Calculated properties

When the (0 2 1) surface plane of lanthanum diphosphide (LaP2) (space group No. 9) (top layer P, then P and La and, on the other side, top layer La, then P and LaP2) is calculated with r2SCAN, the γ_avg is 0.91 J/m2 and the azimuthally averaged mean surface stress (tensile > 0) is 0.4 N/m.
We ran r2SCAN with HSE06 band edges on Co on Zn's site in Zn2MoO4(TeO3) (space group P21) (site 2a at 0.02 0 0.26) and found that its number of unpaired electrons per defect of charge 0 is 3 and its number of unpaired electrons per defect of charge -1 is 2.
When a (3 3 1)-oriented half-Heusler TaRhSn surface (top layer Sn, then Rh, from the bulk band edges) is calculated with HSE06, the CBM depth below vacuum is 3.3 eV.
When a Sm-for-Ag substitution in Ag3AuSe2 (space group No. 214) (at the defect's most favorable μ limit) is calculated with r2SCAN with HSE06 band edges (remark: further charges may be stable), the defect formation energy of the +2 charge state for E_F at the valence band edge is 0.33 eV, the defect formation energy of the +1 charge state for E_F at the valence band edge is 1.19 eV and the defect formation energy of the 0 charge state for E_F at the valence band edge is 2.07 eV.
When a (1 1 2)-oriented Ba2Ca2BiSbS surface (space group No. 107) (top layer half a layer of Ca, then Ba and Bi, from the bulk band edges) is calculated with r2SCAN+rVV10, the CBM depth below vacuum is 2.0 eV.
We ran r2SCAN with HSE06 band edges on interstitial H in alpha-anhydrous magnesium sulfate (at the defect's most favorable μ limit) and found that its defect formation energy of the +1 charge state for E_F at the valence band edge is -1.93 eV and its defect formation energy of the -1 charge state for E_F at the valence band edge is 6.83 eV.
When O on F's site in Rb2MoO2F4 (space group Ama2) (site 4b at 0.25 0.02 0.46) is calculated with r2SCAN with HSE06 band edges (remark: further charges may be stable), the zero-phonon energy for electron capture at a centre of charge 0 is 2.85 eV, the relaxation energy for electron capture in charge state 0 is 1.60 eV, the average phonon energy for electron capture in charge state 0 is 63 meV, the lower-bound estimate of the Huang–Rhys parameter S for electron trapping in charge state 0 is 25.4, the classical electron capture barrier for charge state 0 is 0.24 eV and the emission peak energy for radiative electron capture in charge state 0 is 1.25 eV.
When the (0001) surface of SrRuO3 (space group R-3c) (ending in half a plane of Ru over SrO3) is calculated with r2SCAN, the outward relaxation of surface Ru atoms relative to the slab center is -0.61 Å.